Task: estimate the rigid-ion Morse (force field) result for Ba2ZrTiO6 (Pmm2) (at 3 GPa) (remark: doubtful).
Answer: volume 14 Å³/atom

Q: What does DFT (PBEsol) give for GeMoSi3W (#38) ((100) biaxial strain, ε = +1%)?
A: The volume is 14 Å³/atom.